First-principles data

## ZnCo2F6 (space group P-31m), T = 300 K
r2SCAN+U results
a-axis lattice thermal conductivity of a single 100 nm grain: 4.8 W/mK
grain-interior phonon thermal conductivity parallel to b at 100 nm grain size: 4.8 W/mK
κL ∥ c (within one 100 nm grain): 4.5 W/mK